DFT-r2SCAN predicts that V3Sn (Cmcm) has a maximum spin moment within an atomic sphere of 0.95 Bohr magnetons, an average spin splitting in the highest 1 eV of occupied states of 0.101 eV, an average spin splitting in the lowest 1 eV of unoccupied states of 0.14 eV, a highest degree of spin polarisation of an electric current of 11 % and a ΔE (lowest non-altermagnetic order minus lowest altermagnetic order) of -19 meV per magnetic atom.

r2SCAN+rVV10 predicts that LiNpBr5 (C2/c) has a m* of holes at 11° from the a-axis of 13 m_0, a hole effective mass along the b axis of 14 m_0 and a hole effective mass at 11° from the normal to the ab plane of 21 m_0.

DFT-r2SCAN gives Mn2WAl (Fm-3m, No. 225) a B0 of 150 GPa.

DFT-r2SCAN predicts that Ti7S12 (P-1, No. 2) has an elastic stiffness C45 of -0.7 GPa, an elastic stiffness C46 of -0.1 GPa and an elastic stiffness C56 of 0.5 GPa.

r2SCAN+rVV10 shifted to the HSE06 gap gives BaSnP2 (I-42d, No. 122) a static refractive index n(0) of 3.03, an optical dielectric constant of 9.21, a n(589 nm) of 3.60, a Δn(λ → ∞) of 0.388, a 589 nm birefringence of 0.507 and a direct-transition absorption onset at α = 1 × 10⁴ cm⁻¹ of 1.90 eV.

DFT-r2SCAN gives Ca2Ir4Ga3Sn (P-4m2) a (ρλ)_max (worst transport axis) of 33.4 ×10⁻¹⁶ Ω m².

r2SCAN+U+rVV10 gives dittmarite-type NH4MnPO4·H2O a distance between the nearest hydrogen and oxygen atoms of 0.98 angstrom, a distance between the nearest nitrogen and hydrogen atoms of 1.03 angstrom, a distance between the nearest phosphorus and oxygen atoms of 1.52 angstrom and a distance between the nearest manganese and oxygen atoms of 2.11 angstrom.

DFT-HSE06 predicts that K2CrCl3F (Immm, No. 71) has a calculated smallest direct gap of 3.36 eV.

DFT-r2SCAN gives Na2Cu2TeSe (P-6m2, No. 187) a V/N of 21.9 Å3/atom.

DFT-r2SCAN predicts that Pd12Au3Al (P4/mmm, No. 123) has a ⟨q_Bader⟩(Pd) of -0.11 e, a ⟨q_Bader⟩(Au) of -0.16 e and a ⟨q_Bader⟩(Al) of 1.84 e.

DFT-r2SCAN predicts that MnCu4Sn (F-43m, No. 216) has a density of states at the Fermi level of 0.15 per eV per atom.

DFT-r2SCAN predicts that GdP5 (P21/m, No. 11) has an asymptotic Curie temperature of -8.0 K.

DFT-r2SCAN predicts that La2CeNiPt2Sn3 (Amm2, No. 38) has a 5d orbital population per La atom (occupied states) of 2.2, an occupied La 5d band center relative to the Fermi level of -2.85 eV, a 4f orbital population per La atom (occupied states) of 0.2, an occupied La 4f band center relative to the Fermi level of -2.18 eV, a 5d orbital population per Ce atom (occupied states) of 2.2 and an occupied Ce 5d band center relative to the Fermi level of -2.91 eV.

DFT-r2SCAN predicts that MnNiPtIn (F-43m, No. 216) has a plasma energy ħω_p of 6.65 eV, a root-mean-square Fermi velocity of 6.52 ×10⁵ m/s, a ρ·λ of 8.27 ×10⁻¹⁶ Ω m² and a transport spin polarization of 45 %.

DFT-r2SCAN gives Ca2Au5Ga2 (P4/mmm) a V/N of 20.1 Å3/atom.

DFT-r2SCAN predicts that Bi6HfO8(PO4)2 (C2, No. 5) has an effective mass of electrons of 0.57 m_0.

DFT-r2SCAN predicts that post-perovskite calcium iridate has a fraction of daylight transmitted by a 10-nm-thick film of 89 %, a bandwidth of hyperbolic dispersion of 0.58 eV and an avg. Im ε_inter for λ from 800 to 2500 nm of 7.0.

r2SCAN+rVV10 predicts that MgAl2Se2S2 (R-3m) has an abs(CQ) for S of 12.0 MHz and a maximum sulfur nuclear quadrupole resonance (NQR) frequency of 6.02 MHz.

r2SCAN+SOC predicts that LaGa2AlS6 (C2/c, No. 15) has a spin splitting of the valence band of 0.00 meV, a valence-band spin-splitting coefficient α of 0.00 eV Å, a conduction band spin-splitting energy of 0.00 meV and a linear spin-splitting coefficient of the conduction band of 0.00 eV Å.

DFT-r2SCAN predicts that Sr2Pt3CuZn4 (P-4m2) has a mean Sr Bader volume of 18.0 Å3, a mean Pt Bader volume of 26.9 Å3, a mean Cu Bader volume of 16.7 Å3 and a mean Zn Bader volume of 14.8 Å3.

r2SCAN+rVV10 shifted to the HSE06 gap predicts that C30H22N8O2 (P-1, No. 2) has a static refractive index n(0) of 1.99, an optical dielectric constant of 3.95, a n(589 nm) of 2.21, a Δn(λ → ∞) of 0.737, a 589 nm birefringence of 1.145 and a direct-transition absorption onset at α = 1 × 10⁴ cm⁻¹ of 2.56 eV.

DFT-r2SCAN predicts that TbAlTeO6 (P312, No. 149) has a heat of formation of -2.60 eV/atom.

DFT-r2SCAN predicts that monoclinic Cu2SiS3 (Cc, No. 9) has a hole effective mass at 8° from the normal to the ab plane of 0.67 m_0, a hole effective mass along the b axis of 1.7 m_0 and a m* of holes at 8° from the a-axis of 2.9 m_0.

DFT-r2SCAN gives La3YV4O16 (C222, No. 21) a distance between the nearest vanadium and oxygen atoms of 1.71 angstrom, a distance between the nearest yttrium and oxygen atoms of 2.34 angstrom and a distance between the nearest lanthanum and oxygen atoms of 2.42 angstrom.

DFT-r2SCAN gives LaNi2Al3 (Cmcm) a volume-normalized absorption cross section of a small nanosphere in water (400–700 nm) of 16 μm²/μm³ and a volume-normalized absorption cross section of a small nanosphere in water (700–1350 nm) of 6.0 μm²/μm³.

DFT-r2SCAN gives MnRh3 (Cmmm, No. 65) a maximum spin moment within an atomic sphere of 3.79 Bohr magnetons.

r2SCAN+rVV10 predicts that Rb2Pu3S6 (C2/m, No. 12) has a calculated smallest direct gap of 0.07 eV and a calculated band gap with SOC of 0.00 eV.

DFT-r2SCAN predicts that Nb3O7F (Cmmm, No. 65) has a mean Nb Bader volume of 8.8 Å3, a mean O Bader volume of 13.4 Å3 and a mean F Bader volume of 13.0 Å3.

DFT-r2SCAN gives Ag3BiSb2S6 (P-1, No. 2) a distance between the nearest antimony and sulfur atoms of 2.46 angstrom, a distance between the nearest silver and sulfur atoms of 2.54 angstrom and a distance between the nearest bismuth and sulfur atoms of 2.67 angstrom.

DFT-r2SCAN predicts that Mg2Pt4AlSi3 (P-4m2, No. 115) has a V/N of 16.4 Å3/atom.

DFT-r2SCAN predicts that the 193Ir Mössbauer effect in Y2MnIr3Ge4 (P-4m2, No. 115) has a mean IS (vs. metallic Ir) of 0.45 mm/s.

DFT-r2SCAN gives TaNi4Al3 (R-3m, No. 166) a volume-normalized absorption cross section of a small nanosphere in water (400–700 nm) of 15 μm²/μm³ and a volume-normalized absorption cross section of a small nanosphere in water (700–1350 nm) of 5.8 μm²/μm³.